DFT results

Calculations on HF with trifluoroacetic acid, 235 °C, 3000 Pa with B3LYP-D3(BJ) saddle energies with OrbMol vibrations in Eyring rates (remark: the pressure is the additive's, beside 1,000 Pa of HF) yield a helper's share of the nitride's rate of 0.97 and a log10 of the selectivity for nitride of 4.47.